r2SCAN on HSE06 geometries predicts that a Si atom occupying an Al lattice site paired with a vacant N site in AlN (charge +1, spin 1/2, about Cs symmetry, nucleus: N with 1 Si at 1.80 Å and 3 Al at 1.91 to 1.94 Å, 1.8 Å from the atom with the most spin) has a quadrupolar coupling constant C_Q for nitrogen-14 of 0.96 MHz and a site spin magnetisation (Voronoi-cell integration) of 0.050 electrons. r2SCAN on HSE06 geometries predicts that a C atom occupying a B lattice site paired with a Mg atom occupying a B lattice site in hexagonal BN (at the measured lattice, charge +1, spin 1/2, about C1 symmetry, nucleus: N with 3 B at 1.44 to 1.45 Å, 2.41 Å from the atom with the most spin) has a quadrupolar coupling constant C_Q for nitrogen-14 of 0.21 MHz and a site spin magnetisation (Voronoi-cell integration) of 0.038 electrons. r2SCAN on HSE06 geometries predicts that a W atom occupying a Ga lattice site in GaN (charge +1, spin 1, about C3v symmetry, nucleus: N with 3 Ga at 1.98 Å and 1 W at 2.03 Å, 2.03 Å from the atom with the most spin) has a quadrupolar coupling constant C_Q for nitrogen-14 of -0.25 MHz and a site spin magnetisation (Voronoi-cell integration) of 0.089 electrons.